Within DFT (PBE), tetragonal Dy<sub>2</sub>GeTe (space group I4<sub>1</sub>/amd, #141) is found to have a formation energy of -1.15 eV/atom.

tetragonal ZrGeTe (space group I4/mmm, #139) was studied in r2SCAN meta-GGA, where its formation energy equals -0.83 eV/atom.

Within r2SCAN+U, Ni3MoO6 (space group C2) is found to have a formation energy of -1.37 eV/atom.

Within HSE06 hybrid DFT, monoclinic Ga<sub>4</sub>HfO<sub>8</sub> (space group C2/m, #12) is found to have a formation energy of -2.32 eV/atom.

tetragonal Au<sub>2</sub>IBr (space group I4<sub>1</sub>md, #109) was studied in r2SCAN+rVV10, where its formation energy equals -0.03 eV/atom.

Mg12Mn2GeO16 (space group I4/mmm) was studied in r2SCAN+U, where its formation energy equals -2.78 eV/atom.

Within r2SCAN+rVV10, monoclinic cyanuric chloride (C<sub>3</sub>N<sub>3</sub>Cl<sub>3</sub>) (space group C2/c, #15) is found to have a formation energy of -0.04 eV/atom.

orthorhombic Cs<sub>2</sub>PdAs<sub>2</sub> (space group Cmcm, #63) was studied in r2SCAN meta-GGA, where its formation energy equals -0.65 eV/atom.